DFT results

At the rev-vdW-DF2 level, the band of the wag of CH2 bonded to two C (mixed with the twist of CH2 bonded to two C; 4 modes per cell) at the reacting site after the step O-H* + Ir(EtCp)(cod) → O-Ir(cod)* + EtCpH (cod = 1,5-cyclooctadiene) on (101)-oriented alpha-cristobalite SiO2 with 4.9 Q3 Si-OH surface sites per nm² (simulation cell of 1.6 nm²) (remark: not checked against measurements; the product may have lower forms) shows an infrared intensity (per cell, field normal to the surface) of 0.6 km/mol.